Ru [Fm-3m], in tension along [221], other stresses relaxed; DFT (r2SCAN) (remark: this method missed its lab check; in r2SCAN an instability sets in before the peak); ideal tensile strength (ITS, first local maximum in true stress) 43.4 GPa; theoretical strength as a fraction of the modulus of elasticity E 0.077